First-principles data

formula	system	functional	remark	quadrupole coupling C_Q of ⁷¹Ga [MHz]
low-density amorphous InGaZnO$_{4}$ (5.53 g/cm³)	Ga atom (bonded to 4 O; 3.27 Å from the defect) at an O vacancy holding one H (charge -1; as H on metal; the missing O was bonded to 1 Ga and 3 Zn; nearest metals Zn at 2.0 Å, Ga at 2.2 Å, Zn at 2.5 Å, Zn at 2.5 Å and Zn at 2.7 Å)	HSE06 on r2SCAN geometries	such values missed their lab check; a learned potential made the glass; it may ionize in a larger cell; metals trap two of the electrons, and in HSE06 such forms are almost never as stable as charge +1	7.0